First-principles data

MVS gives Ti4Mo3 (Cm) (at 15 GPa) a DOS within ~0.2 eV of E_F of 1.000 states/eV per atom. DFT-PBEsol gives Al3 Cr1 (I4/mmm, #139) (remark: not the ground state) a magnetic moment per atom of 0.5 μB/atom. MACE-MPA-0 (machine-learned potential) predicts that Cr2 N5 Nb2 Ta1 (Imm2, #44) has a ΔH_f of -0.7 eV atom⁻¹. DFT-r2SCAN predicts that Na4C4P3N (Pmm2) has an energy relative to the Fmm2 ordering of -14.51 meV per atom. DFT-r2SCAN predicts that rhombohedral perovskite BiAlO3 (biaxially strained by -1% in the (11-20) plane) has an E_strain of 2.282 meV per atom and a mean in-plane stress (negative in compression) of -3.001 GPa. HISS gives Ag1 Ni4 Se8 (F-43m, #216) (uniaxial strain ε = +2.4% along [111]) a volume per atom of 20 Å³/atom. DFT-PBEsol gives Er1 K1 S2 (P6_3/mmc, #194) a magnetic moment per atom of 0.8 μB/atom. DFT-HSE06 gives C1 Cr1 N2 Ti2 (Fmm2, #42) (at 12 GPa) a DOS within ~0.4 eV of E_F of 0.176 states/eV per atom and a maximum local spin moment of 2.358 μ_B. HSE06+D3(BJ) gives C20H10N4O2 (P-1, #2) (at 4 GPa) a conduction-band effective mass of 1.27 mₑ. PET-OMat-S (machine-learned potential) predicts that Co3 Ni1 (P-6m2, #187) (biaxially strained by +1% in the (0001) plane) has an E_strain of 2.502 meV per atom and a mean in-plane stress (negative in compression) of 3.615 GPa. PBEsol+DMFT predicts that ordered Mn2HgSe0.5Te2.5 (Cm, #8) (at the lattice parameters of Cd4Hg2SeTe5) has a largest long-lived d-shell local moment in the paramagnetic state of 4.862 μ_B and a maximum short-time (τ = 0) d-shell moment of 4.876 μ_B. DFT-r2SCAN predicts that Sr1 Te3 Zn2 (P-3m1, #164) has a DOS within ~0.2 eV of E_F of 0.146 states/eV per atom.